Simulation summary

Crystal	Symmetry	Case	Method	Remark	Result
tetragonal SrTiO3	I4/mcm	Ag on Ti's site, charge -1, spin 1, about C1 symmetry, nucleus: Ti with 6 O at 1.88 to 2.04 Å, 3.94 Å from the atom with the most spin	DFT-HSE06	hardly checked against measurements for such a metal; some of the distortion may be the host's own	isotropic ⁴⁷Ti hyperfine coupling a -5.22 MHz; axial ⁴⁷Ti hyperfine coupling b (A∥ = a + 2b) -1.14 MHz
wurtzite AlN	-	Ge–Ti complex (Ge_Al–Ti_Al), charge -1, spin 1/2, about Cs symmetry, nucleus: Ti with 4 N at 1.88 to 2.20 Å and 1 Ge at 2.62 Å, part of the defect and with the most spin	r²SCAN on HSE06 geometries	transition-metal guests' couplings missed their lab check; much of the isotropic part may be the PAW potential's error; the orbital term is left out, and may be large; in a test radical the isotropic part was over 25% off the all-electron value	isotropic ⁴⁷Ti hyperfine coupling a 17.0 MHz